Calculated properties

a learned potential gives tetragonal PdAuPb<sub>4</sub> in I422 (pair: Au Pd) a ML-potential energy change for the most favourable interchange of two atoms (ML-relaxed cells, not DFT-relaxed) of -0.06 eV and a lowest alternative site-ordering energy with the crystal as zero, by MLIP on cells optimised with the MLIP and not DFT (smallest cells, or any cell when clearly below zero) of -5 meV per atom.
a learned potential predicts that orthorhombic Ti<sub>3</sub>Zn<sub>2</sub>Ga in Cmmm (pair: Ga Zn) has a ML-potential energy change for the most favourable interchange of two atoms (ML-relaxed cells, not DFT-relaxed) of 0.02 eV and a lowest alternative site-ordering energy with the crystal as zero, by MLIP on cells optimised with the MLIP and not DFT (smallest cells, or any cell when clearly below zero) of -1 meV per atom.
a learned potential gives tetragonal CdBe<sub>4</sub>Te<sub>5</sub> in I-4 (pair: Be Cd) a ML-potential energy change for the most favourable interchange of two atoms (ML-relaxed cells, not DFT-relaxed) of 0.29 eV and a lowest alternative site-ordering energy with the crystal as zero, by MLIP on cells optimised with the MLIP and not DFT (smallest cells, or any cell when clearly below zero) of 7 meV per atom.
a learned potential predicts that hexagonal Ti<sub>3</sub>Nb<sub>2</sub>Ge<sub>3</sub> in P6<sub>3</sub>/mcm (pair: Nb Ti) has a ML-potential energy change for the most favourable interchange of two atoms (ML-relaxed cells, not DFT-relaxed) of -0.07 eV and a lowest alternative site-ordering energy with the crystal as zero, by MLIP on cells optimised with the MLIP and not DFT (smallest cells, or any cell when clearly below zero) of -15 meV per atom.